Simulation summary

β-BiI (C2/m), +3% uniaxial strain along [100], other dimensions held; PET-OMat-S+D3(BJ) (machine-learned potential); energy difference ΔE with respect to the unstrained lattice 2.118 meV/atom; axial stress under uniaxial loading (tensile positive) 0.532 GPa
Pd1 S5 Se1 Ta2, 2D slab, +2% uniaxial strain along the shortest lattice vector; PET-OMAD-S (machine-learned potential); energy difference ΔE with respect to the unstrained lattice 3.926 meV/atom; σ_2D (uniaxial, tensile positive) 1.873 N/m
tetragonal ordered BaZr0.5Ti0.5O3 (P4/mmm, tetragonal), -3% uniaxial deformation along [110], cell otherwise fixed; DFT (PBEsol); energy difference ΔE with respect to the unstrained lattice 13.93 meV/atom; axial stress under uniaxial loading (tensile positive) -11.35 GPa
trigonal ordered WSe0.5Te1.5 (P3m1, trigonal), under biaxial strain of -2.4% in the (0001) plane, other dimensions fixed; SevenNet-l3i5+D3(BJ) (machine-learned potential); energy difference ΔE with respect to the unstrained lattice 15.79 meV/atom; average in-plane stress (tensile positive) -4.706 GPa
Zn5S2Se2Te (R3m), +1.6% biaxial strain in the (10-10) plane; DFT (PBE); energy difference ΔE with respect to the unstrained lattice 3.675 meV/atom; average in-plane stress (tensile positive) 1.653 GPa
ZrTiO4 (Cmmm), +1.6% biaxial strain in the (100) plane; rigid-ion Morse (force field); energy difference ΔE with respect to the unstrained lattice 8.466 meV/atom; average in-plane stress (tensile positive) 7.102 GPa
Mo4S7Se (Pm), +0.75% uniaxial strain along [010]; GFN1-xTB (tight binding) (remark: doubtful: it relaxed to a cell whose proportions differ from the given one's by over 8%); energy difference ΔE with respect to the unstrained lattice 0.436 meV/atom; axial stress under uniaxial loading (tensile positive) 0.995 GPa
trigonal Cd4 S3 Se3 Zn2 (P3m1, trigonal), +1.5% (0001) biaxial strain; Stillinger-Weber (force field); energy difference ΔE with respect to the unstrained lattice 4.609 meV/atom; average in-plane stress (tensile positive) 1.986 GPa